Calculated properties

Within HISS, Ga substituting for Si (site 1 of 2) in TaSiC2 (Cm) (1 in 12) (remark: doubtful: the cell isn't fully relaxed) is found to have a density of states within about 0.4 eV of the Fermi level of 0.232 states/eV per atom.
The (010) surface of sodium nickelate (Pmmn, orthorhombic) (6.8 Å film) was studied in r2SCAN+rVV10, where its net moment equals 0.2 μB per atom.
Within r2SCAN+D3(BJ)-ATM+SOC, the (11-20) surface of BaYPt2P2 (P-3m1, trigonal) (10.3 Å film) is found to have a density of states within about 0.2 eV of the Fermi level of 0.485 states/eV per atom.
Within PET-MAD-S 1.6 (machine-learned potential), Ba2Al3GaSe8 (Pm, monoclinic) is found to have a bulk modulus of 30 GPa.
The neutral O_i defect in Mo3S3Se2Te (P1, triclinic) (36-atom cell) was studied in r2SCAN+D3(BJ), where its largest shift of a host atom equals 0.892 Å.
Within RS-DDH, In substituting for Si in SiWO5 (C2/c) (1 in 4) (remark: doubtful: the k-mesh, or the interpolation on it, may be too coarse) is found to have a calculated widest gap near the Fermi level of 3.463 eV and a calculated gap between filled and empty levels of 0.000 eV.
CsKMgCdSb2 (Pmm2, orthorhombic) was studied in LDA, where its calculated band gap equals 0.2 eV.
Within r2SCAN, Sr2Ir2CuSi3 (Amm2, orthorhombic) is found to have a lattice constant a of 4.157 Å, a lattice constant b of 4.247 Å and a lattice constant c of 17.14 Å.
Rb2Ag2GeS4 (C2/c, monoclinic) was studied in r2SCAN, where its calculated widest gap near the Fermi level equals 2.388 eV and its calculated gap between filled and empty levels equals 2.388 eV.
Within PBEsol, the (110) surface of Nb4Mn5Al (P4/mmm, tetragonal) (4.3 Å film) is found to have a mean distance to the nearest neighbour of 2.470 Å, a distance between the film's outermost nuclei of 2.977 Å and a shortest distance between two atoms of 2.439 Å.
The neutral Ga_Zn defect (site 2 of 2) in Zn3GaO4 (I-42m, tetragonal) (32-atom cell) was studied in SOGGA, where its density of states within about 0.4 eV of the Fermi level equals 0.125 states/eV per atom.
Within HSE06, the (010) surface of La2S3 (C2/m) (12.6 Å film) is found to have an ionization potential of 5.6 eV.
Within TM, SrAgSi (I-4m2, tetragonal) is found to have a density of states within about 0.4 eV of the Fermi level of 0.551 states/eV per atom.
Within rMS-RPBEl, the (100) surface of Ta2WTiC4 (I-4m2) (11.0 Å film) (remark: doubtful: it includes the strain energy of another functional's geometry) is found to have a surface energy of 1.4 J/m².
The (101) surface of Fe5AlSi4 (P4/mmm) (5.4 Å film) was studied in r2SCAN, where its work function equals 4.5 eV.
Within r2SCAN+SOC, the La_Ta defect in TaMoN (P4/nmm, tetragonal) (25% La) is found to have a density of states within about 0.4 eV of the Fermi level of 0.329 states/eV per atom.
Within PBEsol, Ra2CaWO6 (Fm-3m) is found to have a static permittivity of 27.
Within HSE06, CoAg (P3m1) is found to have a net moment of 1.0 μB per atom.
The (110) surface of HfZr5In4 (P4/mmm, tetragonal) (6.6 Å film) was studied in HISS (remark: doubtful: it includes the strain energy of another functional's geometry), where its surface energy equals 1.6 J/m².
Within r2SCAN+rVV10, the Cd_Pb defect in lead(IV) oxide (Pnma, orthorhombic) (12.5% Cd) is found to have a density of states within about 0.4 eV of the Fermi level of 0.752 states/eV per atom.
TiNb2Mo5 (I4/mmm, tetragonal) was studied in PBEsol, where its density of states within about 0.4 eV of the Fermi level equals 0.782 states/eV per atom, its shear modulus (Hill average) equals 79.79 GPa, its Young's modulus (Hill average) equals 214.8 GPa, its elastic constant C11 equals 390.2 GPa, its elastic constant C12 equals 152.0 GPa and its elastic constant C13 equals 154.5 GPa.
A neutral Pb vacancy (site 3 of 5) in Pb8Se3Te5 (P2/m) (32-atom cell, from the pure elements) was studied in r2SCAN, where its defect formation energy equals 2.3 eV.
Within HSE06, the Cd_Sb defect (site 3 of 3) in La4Ni3Sb8 (Fmm2, orthorhombic) (1 in 16) is found to have a density of states within about 0.4 eV of the Fermi level of 0.394 states/eV per atom.
A neutral Sr interstitial in LiSrCrF6 (P312) (27-atom cell) was studied in r2SCAN, where its largest shift of a host atom equals 2.406 Å.
SnPbSb2O4Cl2 (Amm2, orthorhombic) was studied in PBEsol, where its mean electron mass equals 0.33 electron masses.
Within PBEsol, the Sb_Mo defect in perovskite CaMoO3 (1 in 8) is found to have a density of states within about 0.4 eV of the Fermi level of 0.414 states/eV per atom.
The As_Ge defect (site 3 of 3) in Si4CGe3 (C2, monoclinic) (1 in 24) was studied in r2SCAN+SOC, where its calculated widest gap near the Fermi level equals 0.572 eV and its calculated gap between filled and empty levels equals 0.000 eV.
Within PBEsol+D3(BJ), the Sn_Ga defect (site 2 of 2) in Ga3Al5P8 (Amm2, orthorhombic) (1 in 6) (remark: doubtful: it includes the strain energy of another functional's geometry) is found to have a substitution energy of 1.4 eV.
Within HSEsol, the (010) surface of TiCu2 (Cmcm, orthorhombic) (9.0 Å film) (remark: doubtful: it includes the strain energy of another functional's geometry) is found to have a surface energy of 2.0 J/m².
Within WC, Ni2AgCuAl6 (P3m1, trigonal) is found to have a density of states within about 0.4 eV of the Fermi level of 0.211 states/eV per atom.
Within r2SCAN, the (101) surface of BaSr4Zn (P4/mmm, tetragonal) (11.6 Å film) is found to have a work function of 2.5 eV.
Within MS1, the (001) surface of vanadium tetraphosphide (C2/c, monoclinic) (5.4 Å film) is found to have a density of states within about 0.2 eV of the Fermi level of 0.358 states/eV per atom.